DFT results

1. La6RhTe2 (space group P-62m): DFT (LDA) electronic DOS in a window of about ±0.4 eV centered on the Fermi energy 1.066 states/eV per atom